Calculated properties

We ran HSE06 on Rb5LiO6 (space group Imm2, No. 44) (remark: doubtful: the cell and its end members may not have kept one structure) and found that its energy of mixing from RbO and LiO in the Immm structure is 22.04 meV/atom.
We ran PBEsol on orthorhombic Li<sub>2</sub>RbO<sub>3</sub> (space group Imm2) (remark: doubtful: the cell and its end members may not have kept one structure) and found that its energy of mixing from RbO and LiO in the Immm structure is 92.41 meV/atom.